Calculated properties

- tetragonal Pt₆FeCr (P4/mmm, tetragonal): r²SCAN N(E_F) with SOC 1.07 per eV per atom, atomization energy per atom with SOC 5.17 eV atom⁻¹
- orthorhombic Ga₂AuCu₄ (Immm, orthorhombic): r²SCAN N(E_F) with SOC 0.31 per eV per atom
- monoclinic UIn₂RbBr₈ (P2/m, monoclinic): r2SCAN+rVV10 N(E_F) with SOC 0.36 per eV per atom
- Y3ZrIr4 (P4/mmm): r²SCAN N(E_F) with SOC 0.43 per eV per atom, atomization energy per atom with SOC 6.29 eV atom⁻¹